When the gas-phase abstraction IrH(CO)4 + NH2 → Ir(CO)4 + NH3 is calculated with ωB97M-V//ωB97X-D3(BJ), the Eckart tunneling factor at the highest transition state (100 °C) is 1, the Eckart tunneling factor at the highest transition state (200 °C) is 1, the Eckart tunneling factor at the highest transition state (300 °C) is 1 and the Eckart tunneling factor at the highest transition state (400 °C) is 1. When the Ti_{Zr}–F_{i} complex in monoclinic ZrO2 in P21/c (charge -2, spin 1/2, about C1 symmetry, nucleus: O with 1 Ti at 1.97 Å and 2 Zr at 2.06 to 2.10 Å, 1.97 Å from the atom with the most spin) is calculated with r2SCAN on HSE06 geometries, the quadrupole coupling eQVzz/h of ¹⁷O is -1.07 MHz and the net spin on the atom (in its Voronoi cell) is -0.006 electrons. When Mg solute atom at the Σ3 (112) symmetric tilt grain boundary about [1-10] in fcc Ir (one segregated atom for every 0.72 nm² of boundary) is calculated with RPBE (remark: the same calculation in r2SCAN missed its lab check), the segregation energy from a substitutional site in bulk Ir (negative if bound) (most stable site) is -0.08 eV. When SiBr2N(CH3)2* → SiBrN(CH3)2* + Br* on C49 TiSi2(021) (Si-terminated, a < c < b setting) is calculated with harmonic transition-state theory on RPBE//rev-vdW-DF2, the log10 of the forward rate constant in s⁻¹ (200 °C) is 10.9, the log10 of the forward rate constant in s⁻¹ (300 °C) is 11.1, the log10 of the forward rate constant in s⁻¹ (400 °C) is 11.3 and the log10 of the backward rate constant in s⁻¹ (300 °C, per site at unit coverages) is 5.1. We ran HSE06 ΔSCF on r2SCAN geometries on the B_{Ga}–Sn_{Ga} complex in ZB GaAs (charge +1, atom: As with 1 B at 2.17 Å, 2 Ga at 2.51 Å and 1 Sn at 2.63 Å, 2.2 Å from the defect) (remark: such values missed their lab check; one k-point can split like atoms by about 0.3 eV) and found that its core-level As 3d binding-energy shift (relative to the perfect crystal) is 0.70 eV. When a TiO2/SiO2 superlattice (anatase structure, (100) orientation) (3 and 1 cation planes in turn, stress-free, space group Pmma, the ideal anatase cell's axes) is calculated with PBEsol on r2SCAN+rVV10 geometries (remark: not checked against measurements), the mean Born effective charge of Ti along a is 5.85 e, the mean Born effective charge of Ti along b is 6.55 e, the mean Born effective charge of Ti along c is 5.35 e, the mean Born effective charge of Si along a is 4.99 e, the mean Born effective charge of Si along b is 3.99 e and the mean Born effective charge of Si along c is 4.37 e. We ran r2SCAN meta-GGA on a Ga atom (bonded to 5 O; to 4 O without the defect; 2.70 Å from the defect) at interstitial H (charge -1; as a hydroxyl; nearest metals Zn at 2.5 Å, Zn at 2.6 Å, Ga at 2.7 Å, In at 2.7 Å and In at 2.8 Å) in amorphous multicomponent oxide with In, Ga and Zn cations in a mole ratio of 5:1:6 (remark: not checked against measurements; a learned potential made the glass; it may ionize in a larger cell; metals trap two of the electrons, and in HSE06 such forms are almost never as stable as charge +1; includes a lasting rearrangement of the glass; without the cell's charged background, about 0.2 eV higher per unit of positive charge; with the core hole its sign may differ) and found that its initial-state Ga 1s binding-energy shift (relative to its element's mean in the defect-free film) is 0.05 eV and its initial-state Ga 1s binding-energy shift (relative to the same atom without the defect) is -0.16 eV. We ran DFT (PBEsol) on a perovskite BaZrO3 supercell of 8 formula units with 1 Zr vacancy and 2 O vacancies (most favorable arrangement found, cell and ions relaxed, space group Pm, pseudo-cubic axes with a ≤ b ≤ c, monodomain fixed-strain response at 0 K) (remark: not checked against measurements; the cell is polar, so this may be a frozen ferroelectric's response; its symmetry isn't settled) and found that its permittivity between fields of ±1 MV/cm (along a) is 64.5, its polarization induced by 1 MV/cm (along a, in the stiffer sense) is 5.54 μC/cm², its energy density stored at 1 MV/cm (along a, in the stiffer sense) is 2.61 J/cm³, its polarization induced by 1 MV/cm (along a, in the softer sense) is 5.71 μC/cm² and its energy density stored at 1 MV/cm (along a, in the softer sense) is 2.68 J/cm³. When GaAlAs2 (P-4m2) with Se on 1.56% of the As sites (3.4×10²⁰ cm⁻³) (ordered alloy, periodic array of neutral dopants, at the undoped r2SCAN lattice, no spin-orbit coupling) is calculated with r2SCAN meta-GGA (remark: not checked against measurements), the number of free electrons per dopant is 1. We ran transition-state theory with Eckart tunneling on PW6B95-D3(BJ)//ωB97X-D3(BJ) on the gas-phase reaction Ta(CH3O)(CH3)3Cl + CH3OH → Ta(CH3O)2(CH3)3 + HCl (remark: the same calculation in ωB97M-V missed its lab check on rates) and found that its log10 of the rate constant in cm³ molecule⁻¹ s⁻¹ (100 °C, high-pressure limit) is -17.5, its log10 of the rate constant in cm³ molecule⁻¹ s⁻¹ (200 °C, high-pressure limit) is -16.9, its log10 of the rate constant in cm³ molecule⁻¹ s⁻¹ (300 °C, high-pressure limit) is -16.4 and its log10 of the rate constant in cm³ molecule⁻¹ s⁻¹ (400 °C, high-pressure limit) is -16.1. We ran r2SCAN meta-GGA on an O atom (bonded to 1 Ga and 3 Zn; 3.96 Å from the defect) at interstitial H (charge -1; as H on metal; nearest metals Zn at 1.6 Å, Zn at 1.8 Å, Zn at 2.6 Å, Ga at 2.9 Å and Ga at 3.4 Å) in amorphous multicomponent oxide with In, Ga and Zn cations in a mole ratio of 1:3:6 (remark: not checked against measurements; a learned potential made the glass; usually not the lowest form at this charge; includes a lasting rearrangement of the glass; without the cell's charged background, about 0.2 eV higher per unit of positive charge; with the core hole its sign may differ) and found that its initial-state O 1s binding-energy shift (relative to its element's mean in the defect-free film) is -0.10 eV and its initial-state O 1s binding-energy shift (relative to the same atom without the defect) is -0.04 eV. When the gas-phase dissociative ionization e⁻ + SiMe2(NHtBu) → SiMe2⁺ + NHtBu + 2 e⁻ is calculated with CCSD(T)//ωB97X-D3(BJ) (remark: not checked against measurements), the thermochemical threshold energy at 0 K is 11.02 eV.